Calculated properties

compound, symmetry, system, theory, remark, maximum zone-center phonon frequency (no LO-TO splitting) [cm⁻¹]
Ba2LuZrO6, C2/m, -, r2SCAN, without LO-TO splitting, 725
Lu2O2Te, P-3m1, -, MACE-MPA-0 (machine-learned potential), without LO-TO splitting, 389
As3HgMgPSn2, "P1, triclinic", -, r2SCAN, without LO-TO splitting, 343
Cu2GaAlSe4, I-42m, -, r2SCAN, without LO-TO splitting, 365
Na2PtS2, "Immm, orthorhombic", -, HSE06, without LO-TO splitting, 359
Ag2Cu3In, "P-62m, hexagonal", -, PBEsol, without LO-TO splitting, 210
CdHgSeTe, "Pm, monoclinic", -, N12, without LO-TO splitting, 165
InAlTe3, P21/m, +2.4% shear strain between [010] and [001], r2SCAN+D3(BJ), without LO-TO splitting, 398
CdNa2SnTe4, "I-4, tetragonal", -, PBEsol, without LO-TO splitting, 185
AlReSn, "I4mm, tetragonal", -, SOGGA, without LO-TO splitting, 363
RhTa, "P2_1/m, monoclinic", -, PBEsol, without LO-TO splitting, 212
Ca4PbSe4Te, "I4/m, tetragonal", -, PBEsol, without LO-TO splitting, 200
CHf2InNb, "P4/mmm, tetragonal", -, r2SCAN, without LO-TO splitting, 637
Co3Ga2B2, Cmmm, -, r2SCAN, without LO-TO splitting, 881
AuLaSiZn2, "Imm2, orthorhombic", -, PBEsol, without LO-TO splitting, 316
AsIn6Sb5, "Pmm2, orthorhombic", -, r2SCAN, without LO-TO splitting, 205
Rb2LiBi, Cmcm, -, HSE06, without LO-TO splitting, 410
ordered PtTa0.75Nb0.25, "I4/mmm, tetragonal", -, r2SCAN, without LO-TO splitting, 233
L12 CrNi3, "Pm-3m, cubic", +2% strain applied along the [001] axis, PBEsol, without LO-TO splitting, 287
Al3Fe2Ru, "P4/mmm, tetragonal", -, r2SCAN, doubtful: it relaxed to a cell whose proportions differ from the given one's by over 8%; without LO-TO splitting, 392
CaMgSe2, R-3m, -, PET-MAD-S 1.6 (machine-learned potential), without LO-TO splitting, 294
CoNi2Pd, "R3m, rhombohedral", "+2.4% (0001) biaxial strain, out-of-plane dimension fixed", r2SCAN, without LO-TO splitting, 273
AlAsInSb, "P222_1, orthorhombic", -, GAM, without LO-TO splitting, 307
ordered Ga0.2Al0.8N, "R3m, rhombohedral", -, PBEsol, without LO-TO splitting, 837
HfLaRh2, "P4/mmm, tetragonal", -, HISS, without LO-TO splitting, 178
ordered Sr0.5Ca0.5O2, "P2/c, monoclinic", -, PBEsol, without LO-TO splitting, 886
C3GeSi4, "Pmm2, orthorhombic", pressurized to 12 GPa, PBEsol, without LO-TO splitting, 867
ordered Hg0.25Zn0.75O, "P-4m2, tetragonal", -, vdW-DF2, without LO-TO splitting, 471
HfTaW4, Cmmm, -, PBEsol, without LO-TO splitting, 205
Cu3Ru, "I4/mmm, tetragonal", -, PBEsol, without LO-TO splitting, 263
Al2CaO4, "P6_322, hexagonal", -, PBEsol, without LO-TO splitting, 1063
MgTa3, "P4/mmm, tetragonal", -, PET-OMAD-S (machine-learned potential), without LO-TO splitting, 275